Simulation summary

With LDA, we obtain for a (0001)-oriented surface of rhombohedral O3 Y2 (R-3c) (10.1 Å film) (remark: doubtful: it includes the strain energy of another functional's geometry) an E_surf of 1.70 J m-2. Measurements on O3 Y2 (cubic, Ia-3) find a mean surface energy of 1.66 J/m² (surface enthalpy). Calculations on monoclinic Br6 Ir1 Ti1 (C2) with PBE+D3(BJ) (remark: doubtful) yield a lattice constant b of 10.91 Å.